CuCl(110) slab, ligand transfer Cl* + Hacac → acac* + HCl, which hands acac to a top Cu atom (originally bonded to 3 Cl), 1.60 nm² supercell
functional: rev-vdW-DF2//r2SCAN+rVV10
remark: r2SCAN+rVV10 missed its lab check on barriers; a lower path may exist; the whole slab distorted, so it may not be the real surface
E(TS) − E(adsorbed state): 1.45 eV
transition-state energy relative to the separated reactants: 0.75 eV
transition-state energy relative to the adsorbed products: 0.01 eV

hydrogen-passivated germanium (110) surface outside the reaction site, reaction H2S(g) → SH* + H* (dissociative adsorption) at two bonded surface atoms (bare Ge and bare Ge), 1.36 nm² supercell
functional: RPBE//r2SCAN+rVV10
remark: r2SCAN+rVV10 missed its lab check on barriers
barrier height referenced to the adsorbed state: 0.47 eV
transition-state energy relative to the separated reactants: 0.37 eV
energy barrier of the reverse step: 1.39 eV

fully H-covered 4H-SiC(0001) with one adatom on each top Si site, reaction Si-H* + Ru(EtCp)2 → Si-Ru(EtCp)* + EtCpH (Ru(EtCp)2 = bis(ethylcyclopentadienyl)ruthenium), surface cell area 0.98 nm²
functional: r2SCAN+rVV10
remark: this method missed its lab check on barriers; a lower path may exist; crowded by its periodic images; on the hexagonally stacked one of this polytype's two terraces; the saddle covers only part of the step; the saddle may be that of another motion
surface reaction barrier starting from the adsorbed state: 3.37 eV

α-cristobalite SiO2(101) with 4.9 single silanols per nm², etch step (*O)3Si(CF3) + H2O(g) → (*O)3Si(OH) + CHF3(g) (H2O replacing CF3), 1.63 nm² cell
functional: rev-vdW-DF2//r2SCAN+rVV10
remark: r2SCAN+rVV10 missed its lab check on barriers; a higher saddle may lie on the way
E_act (adsorbed reactants → TS): 1.52 eV
transition-state energy relative to the separated reactants: 1.01 eV
backward activation energy Ea,b (adsorbed products as reference): 2.67 eV

pristine Pt(111), reaction MoCl5 → MoCl4* + Cl*, surface cell area 1.07 nm²
functional: rev-vdW-DF2//r2SCAN+rVV10
remark: r2SCAN+rVV10 missed its lab check on barriers; includes a change of the surface's moments; its electronic state is in doubt
surface reaction barrier starting from the adsorbed state: 0.16 eV

pristine Cu(111), reaction SiMe3(NHSiMe3) → hmds* + H* (by N-H scission; SiMe3(NHSiMe3) = hexamethyldisilazane), surface cell area 0.88 nm²
functional: rev-vdW-DF2//r2SCAN+rVV10
remark: r2SCAN+rVV10 missed its lab check on barriers; crowded by its periodic images
surface reaction barrier starting from the adsorbed state: 1.85 eV
transition-state energy relative to the separated reactants: 1.21 eV

adsorbate-free CoSi2 (111) facet ending in a Si–Co–Si sandwich, etch step HBr(g) → Br (on 1 Co and 1 Si) + H (on 1 Co and 1 Si) (HBr breaking its H-Br bond), 1.10 nm² supercell
functional: rev-vdW-DF2//r2SCAN+rVV10
remark: not checked against measurements
E(TS) − E(adsorbed state): 0.12 eV
transition-state energy relative to the separated reactants: -0.11 eV
Eb,rev: 1.55 eV

H-covered Si(001)-2×1, strained by +1.5% in its plane, reaction H* + H* → H2(g) (recombinative desorption) at the two atoms of one dimer (Si-H and Si-H), 2.44 nm² cell
functional: r2SCAN+rVV10
remark: this method missed its lab check on barriers
activation energy: 2.68 eV
energy barrier of the reverse surface reaction, from adsorbed products: 0.51 eV

a-Si3N4 surface bearing 4.3 NH2 groups and 4.3 NH groups per nm², reaction ZrCl4 → ZrCl3* + Cl*, surface cell area 1.16 nm²
functional: rev-vdW-DF2//r2SCAN+rVV10
remark: r2SCAN+rVV10 missed its lab check on barriers; its edge-sharing tetrahedra may be unusually reactive; one patch of a glass that a learned potential made; the slab has a lower form
surface reaction barrier starting from the adsorbed state: 1.30 eV
transition-state energy relative to the separated reactants: -0.56 eV

H-passivated GaN(0001) (2×2) surface with N adatoms, reaction H* + H* → H2(g) (recombinative desorption) at an adatom and the nearest rest atom (N-H and Ga-H), 1.05 nm² supercell
functional: RPBE//r2SCAN+rVV10
remark: r2SCAN+rVV10 missed its lab check on barriers
activation energy: 2.88 eV
energy barrier of the reverse surface reaction, from adsorbed products: 0.31 eV

Cu2O(100) model of the Cu native oxide, with 5.6 bridging OH sites per nm², reaction O-H* + HfCp2Cl2 → O-Hf(C5H5)2Cl* + HCl (HfCp2Cl2 = dichlorobis(cyclopentadienyl)hafnium), surface cell area 1.43 nm²
functional: HSE06-D3(BJ)//r2SCAN+rVV10
remark: r2SCAN+rVV10 missed its lab check on barriers
surface reaction barrier starting from the adsorbed state: 0.75 eV
transition-state energy relative to the separated reactants: -0.70 eV

hydroxylated monoclinic HfO2(-111) with 2.3×10¹⁴ cm⁻² terminal and 2.3×10¹⁴ cm⁻² bridging OH groups, reaction O-H* + Hf(MeCp)2Me(OMe) → O-Hf(MeCp)2Me* + MeOH (first ligand exchange), 1.31 nm² supercell
functional: ωB97M-V//r2SCAN+rVV10
remark: r2SCAN+rVV10 missed its lab check on barriers; a lower path may exist
barrier height referenced to the adsorbed state: 0.62 eV
transition-state energy relative to the separated reactants: -1.06 eV
reverse barrier relative to an intermediate state: 0.40 eV
overall kinetic barrier for reaction and desorption (largest cumulative climb between any state and a later one): 0.65 eV

OH-covered wurtzite CoO(0001) (5.7 bridging OH/nm²) as a model for the native oxide on Co, reaction O-H* + MoOF4 → O-MoF4(OH)*, surface cell area 1.40 nm²
functional: optB88-vdW//r2SCAN+rVV10
remark: r2SCAN+rVV10 missed its lab check on barriers; a higher saddle may lie on the way; includes a rearrangement of the surface; other bonds change too; this method nearly closes the oxide's gap
surface reaction barrier starting from the adsorbed state: 1.19 eV

pristine Ru(0001), reaction SiMe3(NHSiMe3) → Si2C5H16N* + CH3* (SiMe3(NHSiMe3) = hexamethyldisilazane), surface cell area 1.01 nm²
functional: r2SCAN+rVV10
remark: this method missed its lab check on barriers
surface reaction barrier starting from the adsorbed state: 0.51 eV
transition-state energy relative to the separated reactants: -0.55 eV

AlN(0001), with three F for every four top Al atoms, etch step *AlF2 + HCl(g) → *AlF2-Cl + H (on 1 N) (HCl splitting its H-Cl bond), 1.00 nm² cell
functional: r2SCAN+rVV10
remark: not checked against measurements; a higher saddle may lie on the way; a lower path may exist; the polar slab has an unscreened field; the saddle covers only a later part of the step
E(TS) − E(adsorbed state): 1.34 eV
transition-state energy relative to the separated reactants: 0.05 eV

pristine W(110), reaction phenol → OPh* + H* (by O-H scission), surface cell area 1.13 nm²
functional: RPBE//r2SCAN+rVV10
remark: r2SCAN+rVV10 missed its lab check on barriers
surface reaction barrier starting from the adsorbed state: 0.30 eV
transition-state energy relative to the separated reactants: -0.58 eV

clean α-MoO3(010), ligand transfer O* + BF3 → O-BF2* + F*, which hands F to a top Mo atom (originally bonded to 6 O), 1.29 nm² supercell
functional: ωB97M-V//r2SCAN+rVV10
remark: not checked against measurements; a structure isn't fully relaxed; no saddle was found; the slab may be too thin
E(TS) − E(adsorbed state): 0.91 eV
max_(i<j) (Ej − Ei) along the reaction path: 0.91 eV

amorphous Al2O3 with 7.2 OH/nm², reaction MoCl5 → MoCl4* + Cl* at a full inhibitor layer of 1-octanethiol (bound by OctSH + OH* → C8H17S* + H2O; 4.5 per nm²), surface cell area 1.11 nm²
functional: HSE06-D3(BJ)//r2SCAN+rVV10
remark: not checked against measurements; from a constrained structure, not a true saddle; its electronic state is in doubt; one patch of a glass that a learned potential made; the slab has a lower form
surface reaction barrier starting from the adsorbed state: 2.51 eV

pristine monoclinic WO3(001), etch step CH3F(g) → CH3 (on 1 O) + F (on 1 W) (CH3F breaking its C-F bond), 1.08 nm² supercell
functional: HSE06-D3(BJ)//r2SCAN+rVV10
remark: not checked against measurements
E(TS) − E(adsorbed state): 2.17 eV
transition-state energy relative to the separated reactants: 1.54 eV
Eb,rev: 1.96 eV

hydroxylated (0001) face of hexagonal wurtzite ZnO with OH in bridging positions at 5.6 groups per nm², reaction Hf(NMe2)4 → Hf(NMe2)3* + NMe2* (with further changes of bonds; Hf(NMe2)4 = tetrakis(dimethylamido)hafnium), surface cell area 1.08 nm²
functional: HSE06-D3(BJ)//r2SCAN+rVV10
remark: r2SCAN+rVV10 missed its lab check on barriers; crowded by its periodic images; includes a rearrangement of the surface; the polar slab has an unscreened field; the saddle may be that of another motion
surface reaction barrier starting from the adsorbed state: 0.43 eV

hydroxylated m-ZrO2(-111) with 4.5 bridging OH/nm², reaction C4H9S* → C4H8 + S* + H* at a full inhibitor layer of butanethiol (bound by BuSH + OH* → C4H9S* + H2O; 3.0 per nm²), surface cell area 1.33 nm²
functional: rev-vdW-DF2//r2SCAN+rVV10
remark: r2SCAN+rVV10 missed its lab check on layers' densities and losses
activation barrier: 2.26 eV
ΔE_rxn to the adsorbed products: 1.78 eV
overall reaction energy to the desorbed, non-interacting products: 2.26 eV
desorption energy of the gaseous by-product: 0.48 eV

adsorbate-free Si(001)-(2×1), reaction Si3H8(g) → SiH(SiH3)2* + H* (dissociative adsorption; SiH(SiH3)2 goes to the Ge atom and H to the Si atom) at the two atoms of one dimer (bare Si and bare Ge), 2.36 nm² supercell
functional: r2SCAN+rVV10
remark: this method missed its lab check on barriers
barrier height referenced to the adsorbed state: 0.25 eV
transition-state energy relative to the separated reactants: -0.58 eV
energy barrier of the reverse step: 1.92 eV
ΔE‡_overall, largest rise from any state to a subsequent one: 0.25 eV

hydroxylated bixbyite In2O3(111) surface with a bridging OH density of 3.4 nm⁻², reaction O-GaMe2* + H2O → O-GaMe(OH)* + CH4 (co-reactant's ligand exchange; following O-H* + GaMe3 → O-GaMe2* + CH4; the grafted Ga is bonded to one O and one OH of the surface), 1.78 nm² supercell
functional: r2SCAN+rVV10
remark: this method missed its lab check on barriers; the barrier may be largely the molecule's release from another site
barrier height referenced to the adsorbed state: 1.40 eV
transition-state energy relative to the separated reactants: 0.25 eV
reverse barrier relative to an intermediate state: 1.07 eV
overall kinetic barrier for reaction and desorption (largest cumulative climb between any state and a later one): 1.40 eV

amorphous Ta2O5 with 4.7 OH/nm², reaction O-H* + HfCpCl3 → O-HfCl3* + CpH (HfCpCl3 = trichloro(cyclopentadienyl)hafnium), surface cell area 1.27 nm²
functional: rev-vdW-DF2//r2SCAN+rVV10
remark: r2SCAN+rVV10 missed its lab check on barriers; includes a surface proton's move; one patch of a glass that a learned potential made; other bonds change too; the slab has a lower form
surface reaction barrier starting from the adsorbed state: 1.32 eV

Si(001)-(2×1)-Cl surface, one P atom located just below the surface reaction site, reaction H(g) + Cl* → HCl(g) (abstraction by a radical) at a surface Si atom, 2.36 nm² supercell
functional: r2SCAN+rVV10
remark: this method missed its lab check on barriers
barrier height referenced to the adsorbed state: 0.25 eV
transition-state energy relative to the separated reactants: 0.18 eV
energy barrier of the reverse surface reaction, from adsorbed products: 1.56 eV
overall kinetic barrier for reaction and desorption (largest cumulative climb between any state and a later one): 0.25 eV

H-terminated InN(0001) apart from the reaction site, reaction GaH(g) + NH2* → NH(GaH2)* (insertion in a surface bond) at a surface In atom, three-quarters of the surface atoms H-terminated, an adjacent In among them, A = 1.30 nm² per cell
functional: rev-vdW-DF2//r2SCAN+rVV10
remark: not checked against measurements; a lower path may exist; the surface rearranged as it relaxed
barrier height referenced to the adsorbed state: 2.53 eV
transition-state energy relative to the separated reactants: -0.02 eV
energy barrier of the reverse step: 1.35 eV

clean Si0.25Ge0.75(001)-(2×1) with ain-plane = a_Si (ε = −3.0%), reaction AsH3(g) → AsH2* + H* (dissociative adsorption) at the two atoms of one dimer (bare Si and bare Si), 2.36 nm² supercell
functional: rev-vdW-DF2//r2SCAN+rVV10
remark: r2SCAN+rVV10 missed its lab check on barriers; one random arrangement of the alloy
barrier height referenced to the adsorbed state: 0.56 eV
transition-state energy relative to the separated reactants: -0.16 eV
energy barrier of the reverse step: 1.95 eV

pristine TiO2-terminated (001) facet of SrTiO3 in its tetragonal phase, etch step CH3F(g) → CH3 (on 1 O) + F (on 1 Ti) (CH3F breaking its C-F bond), 1.21 nm² supercell
functional: RPBE//r2SCAN+rVV10
remark: not checked against measurements
E(TS) − E(adsorbed state): 1.79 eV
transition-state energy relative to the separated reactants: 1.72 eV
Eb,rev: 2.69 eV

vitreous HfSiO4, reaction Hf-O + NH3 → Hf-NH2 + H-O of one molecule with one Hf-O bond, for the bond with the lowest-energy transition state found
functional: rev-vdW-DF2 on r2SCAN+rVV10 geometries
remark: barely checked against measurements; a learned potential made the glass; probably about 0.2 eV too low, to judge by coupled cluster on molecules; the search is unsure in glasses with a metal; the attacked bond doesn't fully break; includes the molecule's move from another atom, where it may react more easily
barrier height from the molecule's lowest-energy configuration adjacent to the bond: 0.46 eV

phosphosilicate glass with one P to eight Si (modelled as Si32P4O74), reaction Si-O + H2O → Si-OH + H-O of one molecule with one Si-O bond, at the bond with the lowest transition state found
functional: r2SCAN on r2SCAN+rVV10 geometries
remark: barely checked against measurements; the glass is a bond-switching model; probably about 0.2 eV too low, to judge by coupled cluster on molecules
barrier height from the molecule's lowest-energy configuration adjacent to the bond: 0.84 eV

adsorbate-free InP(110), reaction Si (adatom) + In (top layer) → Si (top layer) + In (adatom) (an adatom's exchange into the top layer), 1.47 nm² supercell
functional: RPBE//r2SCAN+rVV10
remark: not checked against measurements
activation energy: 0.26 eV
energy barrier of the reverse step: 1.71 eV